DFT results

When C4NbTa2TiV2 (No. 6) is calculated with GGA-PBE, the mean distance from the Ti site to its 3 nearest neighbours is 2.102 Å.
We ran r²SCAN on Ta5TiN3 (tantalum titanium nitride) (No. 8) and found that its mean distance from the Ti site to its 3 nearest neighbours is 2.121 Å.